Computed values

- a-InGaZnO4, O atom (bonded to 2 In and 1 Ga; 3.86 Å from the defect) at an O vacancy holding two H (charge +2; as one H on metal and a hydroxyl; the missing O was bonded to 2 Ga and 1 Zn; nearest metals Ga at 1.8 Å, Ga at 1.9 Å, Zn at 2.5 Å, Zn at 3.9 Å and Ga at 3.9 Å): HSE06 on r²SCAN geometries (remark: such values missed their lab check; a learned potential made the glass) oxygen-17 quadrupolar coupling C_Q 5.68 MHz